DFT results

monoclinic NaLi3PtO4 (space group Cm), Cm-ordered, unlike-pair fraction 58% by DFT-PBEsol -> atomic volume 11.3 Å3/atom
monoclinic In3GaAl2As6 (space group Cm), -1.2% biaxial strain parallel to (001) by SevenNet-l3i5 (machine-learned potential) -> atomic volume 26.2 Å3/atom